- clean m-WO3(001) surface with an adsorbed Co_5 cluster, most stable three-dimensional or standing geometry: r2SCAN+rVV10 closest Co···Co contact within the cluster 2.21 Å, shortest bond length to surface O 1.82 Å, overall charge state of the cluster from Bader charge analysis 2.10 e, net Hirshfeld spin moment of the cluster 9.7 μB, cluster–support adhesion energy, E_adh (gas-phase cluster fixed in the adsorbed geometry as reference, positive for binding) 7.56 eV